Calculated properties

[RPBE//rev-vdW-DF2] EtCp(ads) + O(ads) → cyclo[C(CH2CH2)CHCHCHCH](ads) + OH(ads) on Ir(100) (remark: not checked against measurements): reaction energy (each species adsorbed separately) = -0.17 eV
[r2SCAN+rVV10//rev-vdW-DF2] reaction iPr-dad* → CH3CH(CH3)NCHCH* + CH3CH(CH3)N* on Ni/Si-terminated NiSi(010) (axes b < a < c), iPr-dad: 1,4-diisopropyl-1,4-diazabutadiene (remark: not checked against measurements): reaction energy (each species adsorbed separately) = -1.15 eV